Simulation summary

r²SCAN run on orthorhombic intermetallic Fe6GaAl (Cmmm) finished: G = 55 GPa, elastic modulus (E) = 149 GPa
r2SCAN+U run on Li4Mn3Fe(BO3)4 (P1) finished: largest site-resolved magnetic moment = 4.13 Bohr magnetons, saturation magnetization = 0.00 T, ferromagnetic stabilization energy relative to the lowest competing magnetic order = -7 meV per magnetic atom
r²SCAN run on hexagonal Sc4InN3 (scandium indium nitride) (P63/mmc) finished: bulk modulus B = 143 GPa
r²SCAN run on monoclinic Mg2Ge2As3P (C2), (30-1) face finished: ionization potential = 5.31 eV
hybrid HSE06, quasi-harmonic to first order run on cubic FeN (iron nitride) (F-43m) finished: orientationally averaged CLTE at T = 300 K calculated with HSE06 = 2.7 10⁻⁶/K, mean linear thermal expansion coefficient from 300 to 1000 K calculated with HSE06 = 4.1 10⁻⁶/K, HSE06 Grüneisen parameter γ at 300 K = 0.54, rate of pressure rise with temperature at constant volume (HSE06, 300 K) = 1.45 MPa/K
r²SCAN run on cubic intermetallic CuAu3 (Pm-3m) finished: formation enthalpy = -0.02 eV atom⁻¹; vs experiment: CuAu3 (phase not stated): formation enthalpy -16.1 kJ/mol (298 K)
r2SCAN+rVV10 run on ilmenite-type MgGeO3 (R-3), (10-14) face finished: surface energy per unit area = 1.59 J/m2
r2SCAN+rVV10 run on tetragonal YCu2Ge2 (yttrium copper germanide) (I4/mmm) finished: volume = 16.5 Å^3/atom
r²SCAN run on cubic intermetallic Sr2Ca6Ir (Fm-3m) finished: G = 10 GPa, elastic modulus (E) = 24 GPa
r2SCAN, static, by perturbation theory run on lithium niobate-type TiMgO3 finished: d_powder(ω = 0) = 11.45 pm/V, maximum co-polarised NLO coefficient d in the static limit = 22.20 pm/V
r2SCAN+rVV10, with independent particles run on tetragonal Sc2Rh5ZnB2 (scandium rhodium zinc boride) (P4/mbm), gap: HSE06 finished: thickness giving an optical density (OD) of 3 at a wavelength of 193 nm = 49 nm, refractive index n of the film at 193 nm = 1.56, film k at 193 nm = 2.19
r²SCAN run on cubic intermetallic Th6Cd23 (Fm-3m) finished: largest site-resolved magnetic moment = 0.17 Bohr magnetons, saturation magnetization = 0.04 T, magnitude of the spin polarisation of the Fermi-level density of states = 12 %, ferromagnetic stabilization energy relative to the lowest competing magnetic order = 9 meV per magnetic atom
B3LYP run on tetragonal In2AsP (P-4m2) finished: net magnetization = 0.00 μB per atom
r²SCAN run on cubic PbS2 (lead sulfide) (Fd-3m), (210) face (remark: perhaps lowered by a distortion) finished: surface energy per unit area = 0.06 J/m2
HSE06, on the structure from r2SCANh, of the electrons alone, at long wavelengths run on antifluorite Mg2Si finished: HSE06 refractive index = 3.585, birefringence Δn calculated with HSE06 = 0.000; vs experiment: refractive index 3.65
HSE run on rhombohedral Ca2Hf7O16 (calcium hafnium oxide) (R-3), temperature: 300 finished: largest eigenvalue of the κl tensor at 300 K (HSE06 + BTE) = 4.50 W/(m·K), HSE06-BTE average κ_lat at 300 K with no isotope scattering = 4.43 W/(m·K), τ_4ph⁻¹/τ_tot⁻¹ for heat-carrying phonons at T = 300 K (HSE06, Boltzmann equation) = 4.6 %, mean free path above which phonons carry half of the heat at 300 K (Boltzmann transport, HSE06) = 37.2 nm, lattice thermal conductivity along the a axis at 300 K from the Boltzmann transport equation with HSE06 = 4.50 W/(m·K), lattice contribution to the thermal conductivity along b at 300 K (Boltzmann transport, HSE06 hybrid functional) = 4.50 W/(m·K)
HSE run on trigonal Ba2TeBr2 (P-3m1) finished: calculated smallest valence-to-conduction band separation at the same k-point = 3.87 eV
r²SCAN run on BaMg5Pd2 (Immm) finished: phonon-limited resistivity at 300 K along the most conductive direction (r2SCAN, with any spin-orbit correction) = 12.56 micro-ohm cm
r2SCAN, for the best-conducting or the mean polarisation run on orthorhombic Pt2MnSi (platinum manganese silicide) (Pmmm) (remark: above a zero of ε1 at 4.69 eV that is too damped to count) finished: lowest plasmon excitation energy (polarization-averaged or polarized along the best-conducting direction) = 18.75 eV
r²SCAN run on Sc5Mo2 (I4/mmm) (remark: the magnetic order is undecided) finished: largest site-resolved magnetic moment = 0.60 Bohr magnetons, saturation magnetization = 0.19 T, magnitude of the spin polarisation of the Fermi-level density of states = 3 %, ferromagnetic stabilization energy relative to the lowest competing magnetic order = -1 meV per magnetic atom
r2SCAN+rVV10 run on rhombohedral Ba8HgN4 (barium mercury nitride) (R-3m) finished: calculated band-gap energy = 0.00 eV
HSE run on tetragonal SnMg2SiP4 (I-4) finished: calculated smallest valence-to-conduction band separation at the same k-point = 2.34 eV
r²SCAN run on KInTe2 (I4/mcm) finished: high-frequency dielectric constant ε∞ (r2SCAN) = 6.58
r²SCAN run on monoclinic SrCa5O6 (strontium calcium oxide) (C2/m) finished: volume = 14.3 Å^3/atom